Computed values

Q: What does DFT-r2SCAN give for P on Si's site next to interstitial O in beta-Si3N4 (P63/m) (in its lowest form at each charge) (remark: the pair may not be bound; not checked against measurements)?
A: The ΔV_rel (q = +1, EF = EV) is 3.5 Å^3, the relaxation volume (charge state +1, electron reservoir at the CBM) is 5.8 Å^3, the strain derivative of the defect formation energy, dE_f/dε, for biaxial tension in the (001) plane, q = +1, EF at the VBM is -137 meV/%, the minimum ∂E_form/∂ε over orientations, uniaxial tension along [100] with lateral relaxation, charge state +1, Fermi level at Ev is -165 meV/% and the formation energy change per unit tensile strain under [100] uniaxial stress, highest value over orientations, q = +1, EF at the valence band maximum is 36 meV/%.

Q: What does DD-r2SCAN give for F on O's site next to a vacancy of Ge in α-quartz GeO2 (P3121) (in its lowest form at each charge) (remark: not checked against measurements)?
A: The ΔV_rel (q = -1, EF = EV) is -16.5 Å^3, the relaxation volume (charge state -1, electron reservoir at the CBM) is -24.1 Å^3, the strain derivative of the defect formation energy, dE_f/dε, for biaxial tension in the (001) plane, q = -1, EF at the VBM is 110 meV/%, the minimum ∂E_form/∂ε over orientations, uniaxial tension along [100] with lateral relaxation, charge state -1, Fermi level at Ev is -22 meV/% and the formation energy change per unit tensile strain under [100] uniaxial stress, highest value over orientations, q = -1, EF at the valence band maximum is 118 meV/%.

Task: estimate the DFT-r2SCAN result for an interstitial I atom in rhodium (Fm-3m, no. 225) (another low site, I takes a site of Rh and pushes that atom out, I next to 9 Rh, host Rh displaced off the lattice sites, 0.56 Å from the nearest ideal Rh site) (remark: rough, from a coarse k-mesh).
Answer: Ω_rel 36.0 Å^3

Task: estimate the DFT-HSE06 result for W replacing Ga in beta-gallium oxide (energetically preferred configuration in each charge state) (remark: not checked against measurements).
Answer: ΔV_rel (q = +1, EF = EV) 5.5 Å^3 and relaxation volume (charge state +1, electron reservoir at the CBM) 12.9 Å^3